Computed values

* CoNiSn2 (space group P4/mmm): DFT-PBE net spin moment 0.12 μB/atom